Calculations on HfTiMoCo [F-43m] with optB86b-vdW yield an electronic DOS in a window of about ±0.4 eV centered on the Fermi energy of 0.959 states/eV per atom. Calculations on Ca<sub>4</sub>Mg<sub>2</sub>Pd<sub>5</sub>AuAs<sub>8</sub> [Amm2] (small pair separation) with PBEsol yield an electronic DOS in a window of about ±0.4 eV centered on the Fermi energy of 0.348 states/eV per atom and a pair binding energy (negative = bound) of 0.023 eV. With HSE06, we obtain for the neutral Rh vacancy in barium palladium rhodium germanide (BaPdRhGe<sub>2</sub>) [I-4m2] (supercell of 25 atoms) an electronic DOS in a window of about ±0.4 eV centered on the Fermi energy of 0.391 states/eV per atom. With PBEsol, we obtain for Mn5Fe3 [Cmmm] (remark: doubtful) an electronic DOS in a window of about ±0.4 eV centered on the Fermi energy of 1.170 states/eV per atom, a spin polarization around the Fermi energy of -18.78 % and a max. atomic spin moment m<sub>s</sub> of 1.389 Bohr magnetons. Calculations on Sb substituting for Sn (next to 4 Ag, 2 Cu and 8 Ni) in Ni8AgCu3Sn4 [P4/mmm] (1 in 8) with r2SCAN+SOC yield an electronic DOS in a window of about ±0.4 eV centered on the Fermi energy of 0.533 states/eV per atom. With r²SCAN, we obtain for a neutral S vacancy (8-fold site) in Cu4TlS3 [P4/mmm] (32-atom cell) an electronic DOS in a window of about ±0.4 eV centered on the Fermi energy of 0.590 states/eV per atom. Calculations on CaAu4Al8Si [P4mm] with HSE06 yield an electronic DOS in a window of about ±0.4 eV centered on the Fermi energy of 0.233 states/eV per atom. Calculations on a neutral Zr antisite on the W site in Zr-V-W compound ZrV<sub>4</sub>W [F-43m] (supercell of 24 atoms) with r²SCAN yield an electronic DOS in a window of about ±0.4 eV centered on the Fermi energy of 1.343 states/eV per atom. Calculations on D022 VAl<sub>3</sub> with LDA yield an electronic DOS in a window of about ±0.4 eV centered on the Fermi energy of 0.302 states/eV per atom. With BEEF-vdW, we obtain for the neutral Mo vacancy (site 4 of 4) in Nb-Mo compound NbMo<sub>15</sub> [Pm-3m] (supercell of 32 atoms) an electronic DOS in a window of about ±0.4 eV centered on the Fermi energy of 0.636 states/eV per atom. With LDA, we obtain for a neutral Ca antisite on the In site in calcium indium bismuth nitride (Ca<sub>2</sub>InBiN) [P4/mmm] (supercell of 30 atoms) an electronic DOS in a window of about ±0.4 eV centered on the Fermi energy of 0.170 states/eV per atom. Calculations on VW3Ir4 [Imm2] with r²SCAN yield an electronic DOS in a window of about ±0.4 eV centered on the Fermi energy of 0.658 states/eV per atom.